First-principles data

Crystal; Space group; Functional; Maximum atom-resolved spin moment [μ_B]
TlMnBO3; P63/mmc; DFT-r2SCAN; 4.570